DFT results

compound & functional & remark & Allen-Feldman thermal conductivity (100 K) [W/(m K)] & Allen-Feldman thermal conductivity (150 K) [W/(m K)] & Allen-Feldman thermal conductivity (200 K) [W/(m K)] & Allen-Feldman thermal conductivity (250 K) [W/(m K)] & Allen-Feldman thermal conductivity (400 K) [W/(m K)] & Allen-Feldman thermal conductivity (500 K) [W/(m K)] \\
\hline
amorphous Zn71In29 oxide & r2SCAN+rVV10 & a learned potential made the glass; this method failed its lab check; its conductivities tend to be low & 0.467 & 0.598 & 0.685 & 0.744 & 0.830 & 0.855 \\